{"formula": "B2InN3", "case": "nanosheet, +3% uniaxial strain in its plane, at right angles to a shortest lattice vector", "xc": "LDA", "mean nearest-neighbor separation [Å]": 1.559, "vertical distance between the top and bottom atoms [Å]": 0.000, "shortest In–neighbor distance in the first coordination shell [Å]": 2.017, "distance from indium to the furthest atom in its first coordination sphere [Å]": 2.022, "resulting in-plane strain in the transverse direction [%]": -1.213}
{"formula": "LaYSc2O6", "sg": "P-3m1", "case": "+5.4% shear strain between [11-20] and [0001]", "xc": "PBEsol", "mean nearest-neighbor separation [Å]": 2.097, "shortest O–neighbor distance in the first coordination shell [Å]": 2.011, "distance from oxygen to the furthest atom in its first coordination sphere [Å]": 2.107}